Simulation summary

MnP-type CoP by r²SCAN → average cobalt spin moment with its induced spin polarisation included 0.29 Bohr magnetons
Ba2V(BO3)2 (C2/m) by r²SCAN+U → average vanadium spin moment with its induced spin polarisation included 3 Bohr magnetons
Ag(AsF6)F (Imma) by r²SCAN → average silver spin moment with its induced spin polarisation included 1 Bohr magnetons
BaCa2MnSe4 (Cmcm) by r²SCAN → average manganese spin moment with its induced spin polarisation included 4.92 Bohr magnetons